DFT results

K2CeSc2Se6 (space group C2/m, monoclinic); r2SCAN with spin–orbit coupling; magnitude of the valence-band spin splitting 0.00 meV; valence-band spin-splitting constant 0.00 eV Å; spin splitting of the conduction band 0.00 meV; spin-splitting parameter α of the conduction band 0.00 eV Å